Crystal & Functional & Result \\
\hline
Al(111)/Zr(0001) stack & r2SCAN+rVV10 & separation work 3.22 J/m²; d$_{min}$ (film–substrate) 2.72 Å; ΔΦ (Al relative to Zr) -0.294 eV \\
Fm-3m NiO(100) on Fm-3m MgO(100) & r2SCAN+rVV10 & separation work 2.73 J/m²; d$_{min}$ (film–substrate) 2.07 Å; dipole potential step across the interface 0.982 eV \\